Simulation summary

We ran DFT-PBE on YAg$_3$ (space group Fm-3m, cubic) and found that its mass per unit volume is 8.237 g/cc, its nearest-neighbor distance averaged over all atoms is 3.000 Å, its lattice parameter a is 6.929 Å and its average distance from the Ag site to its 8 nearest neighbors is 3.000 Å.
We ran DFT-r2SCAN on KGeI3 (space group R3m) and found that its mass per unit volume is 3.722 g/cc, its nearest-neighbor distance averaged over all atoms is 2.939 Å, its lattice parameter a is 8.276 Å, its c is 11.11 Å and its average distance from the K site to its 12 nearest neighbors is 4.291 Å.
We ran DFT-r2SCAN on MoPdGe (space group P4/nmm, tetragonal) and found that its mass per unit volume is 9.583 g/cc, its nearest-neighbor distance averaged over all atoms is 2.587 Å, its lattice parameter a is 3.777 Å, its c is 6.681 Å and its average distance from the Mo site to its 12 nearest neighbors is 2.757 Å.
We ran DFT-PBEsol on zinc-blende CdS (under uniaxial strain of -1.5% in the [001] direction) and found that its mass per unit volume is 4.847 g/cc, its nearest-neighbor distance averaged over all atoms is 2.524 Å, its d$_{min}$(Cd–first shell) is 2.524 Å, its longest center-to-vertex distance in the Cd coordination polyhedron is 2.524 Å and its average Poisson strain is 0.642 %. Experimentally, unstrained CdS (cubic, F-43m) has a density of 4.82 g/cm³.
We ran DFT-PBEsol on L11 PdPt (space group R-3m, rhombohedral) and found that its mass per unit volume is 17.00 g/cc, its nearest-neighbor distance averaged over all atoms is 2.748 Å, its lattice parameter a is 2.748 Å, its c is 13.51 Å and its average distance from the Pd site to its 12 nearest neighbors is 2.751 Å.
We ran DFT-r2SCAN on GaSe (space group I4/mcm, tetragonal) and found that its mass per unit volume is 5.192 g/cc, its nearest-neighbor distance averaged over all atoms is 2.605 Å, its lattice parameter a is 7.792 Å, its c is 6.266 Å and its first-shell ⟨d⟩ at the Ga site is 3.024 Å. Measurements on GaSe (hexagonal) find a density of 5.03 g/cm³ (300 K).
When TaPbS$_2$ (space group P6$_3$/mmc, hexagonal) is calculated with DFT-r2SCAN, the mass per unit volume is 8.556 g/cc, the nearest-neighbor distance averaged over all atoms is 2.592 Å, the lattice parameter a is 3.366 Å, the c is 17.90 Å and the average distance from the Pb site to its 2 nearest neighbors is 2.938 Å. In experiments on it, a = 3.32 Å (hexagonal).
When CdHg$_2$Zn$_3$S$_6$ (space group Cm, monoclinic) is calculated with DFT-PBEsol, the mass per unit volume is 5.650 g/cc, the nearest-neighbor distance averaged over all atoms is 2.390 Å, the lattice parameter a is 20.81 Å, the cell length b is 3.939 Å, the c is 6.470 Å and the conventional unit cell angle β is 90.07 degrees.
When VGa2 (space group P6222) is calculated with DFT-PBEsol, the mass per unit volume is 7.224 g/cc, the nearest-neighbor distance averaged over all atoms is 2.561 Å, the lattice parameter a is 4.819 Å, the c is 6.529 Å and the average distance from the Ga site to its 10 nearest neighbors is 2.709 Å.
When CuSe (space group F-43m) is calculated with r²SCAN+D3(BJ), the mass per unit volume is 5.984 g/cc, the nearest-neighbor distance averaged over all atoms is 2.342 Å, the lattice parameter a is 5.408 Å and the min. NN distance for Cu is 2.342 Å. As measured, CuSe (P63/mmc) has a density of 5.99 g/cm³ (298 K).
When ZnPb$_2$HfO$_5$ (space group P3m1, trigonal) is calculated with rev-vdW-DF2, the mass per unit volume is 8.545 g/cc, the nearest-neighbor distance averaged over all atoms is 2.142 Å, the lattice parameter a is 3.337 Å, the c is 14.88 Å and the average distance from the Hf site to its 6 nearest neighbors is 2.131 Å.
We ran DFT-PBE on NiAs-type PtSb (space group P63/mmc) and found that its mass per unit volume is 12.29 g/cc, its nearest-neighbor distance averaged over all atoms is 2.791 Å, its lattice parameter a is 4.218 Å, its c is 5.556 Å and its average distance from the Sb site to its 6 nearest neighbors is 2.804 Å. Experimentally, it has a = 4.13, c = 5.482 Å (NiAs type).
When Na$_2$Cl$_3$ (space group R-3c, rhombohedral) is calculated with DFT (LDA), the mass per unit volume is 2.344 g/cc, the nearest-neighbor distance averaged over all atoms is 2.692 Å, the lattice parameter a is 7.305 Å, the c is 14.01 Å and the average distance from the Na site to its 6 nearest neighbors is 2.704 Å.
We ran DFT-PBE on MgAl$_2$HfO$_6$ (space group Imm2, orthorhombic) and found that its mass per unit volume is 5.968 g/cc, its nearest-neighbor distance averaged over all atoms is 1.922 Å, its lattice parameter a is 5.198 Å, its cell length b is 7.572 Å, its c is 4.988 Å and its first-shell ⟨d⟩ at the Mg site is 2.014 Å.
We ran DFT-r2SCAN on TiNbWN$_3$ (space group Pm, monoclinic) and found that its mass per unit volume is 9.929 g/cc, its nearest-neighbor distance averaged over all atoms is 2.159 Å, its lattice parameter a is 5.753 Å, its cell length b is 2.892 Å, its c is 7.542 Å and its conventional unit cell angle β is 102.3 degrees.
We ran DFT-PBEsol on AlGaP$_2$ (space group Pmmn, orthorhombic) and found that its mass per unit volume is 4.044 g/cc, its nearest-neighbor distance averaged over all atoms is 2.516 Å, its lattice parameter a is 3.585 Å, its cell length b is 5.038 Å, its c is 7.214 Å and its average distance from the Al site to its 6 nearest neighbors is 2.516 Å.
When NbN (space group Fm-3m, cubic) is calculated with DFT-PBEsol, the mass per unit volume is 8.504 g/cc, the nearest-neighbor distance averaged over all atoms is 2.186 Å, the lattice parameter a is 4.371 Å and the average distance from the Nb site to its 6 nearest neighbors is 2.186 Å. Measurements on it find a density of 8.43 g/cm³ (B1 (NaCl)) and a = 4.385 Å (cubic, powder).
We ran DFT-PBEsol on InB$_3$P$_4$ (space group P-43m, cubic) and found that its mass per unit volume is 3.855 g/cc, its nearest-neighbor distance averaged over all atoms is 2.088 Å, its lattice parameter a is 4.888 Å and its average distance from the P site to its 3 nearest neighbors is 2.052 Å.
When TaWMo$_3$Cu (space group R3m, rhombohedral) is calculated with DFT (LDA), the mass per unit volume is 13.09 g/cc, the nearest-neighbor distance averaged over all atoms is 2.648 Å, the lattice parameter a is 4.988 Å, the c is 12.65 Å and the average distance from the Mo site to its 6 nearest neighbors is 2.513 Å.
When SnCdO$_2$ (space group P2$_1$/m, monoclinic) is calculated with PBE+D3(BJ), the mass per unit volume is 6.354 g/cc, the nearest-neighbor distance averaged over all atoms is 2.137 Å, the lattice parameter a is 5.091 Å, the cell length b is 3.518 Å, the c is 7.799 Å and the conventional unit cell angle β is 100.1 degrees.
We ran PBE+D3(BJ) on PbSnAs$_2$ (space group R3m, rhombohedral) and found that its mass per unit volume is 5.856 g/cc, its nearest-neighbor distance averaged over all atoms is 2.668 Å, its lattice parameter a is 4.176 Å, its c is 26.80 Å and its average distance from the Sn site to its 4 nearest neighbors is 2.665 Å.
When Pb3GaPO7 (space group P63mc) is calculated with DFT-PBE, the mass per unit volume is 6.822 g/cc, the nearest-neighbor distance averaged over all atoms is 1.847 Å, the lattice parameter a is 5.869 Å, the c is 13.62 Å and the first-shell ⟨d⟩ at the Pb site is 2.532 Å.
We ran DFT-PBE on CsLiTa$_2$O$_6$ (space group Amm2, orthorhombic) and found that its mass per unit volume is 7.256 g/cc, its nearest-neighbor distance averaged over all atoms is 2.016 Å, its lattice parameter a is 7.982 Å, its cell length b is 5.783 Å, its c is 5.927 Å and its average distance from the Cs site to its 7 nearest neighbors is 2.913 Å.
When AuScSeTe (space group P3m1) (at 2 GPa) is calculated with DFT-PBE, the mass per unit volume is 6.736 g/cc, the nearest-neighbor distance averaged over all atoms is 2.642 Å and the average distance from the Sc site to its 4 nearest neighbors is 2.754 Å.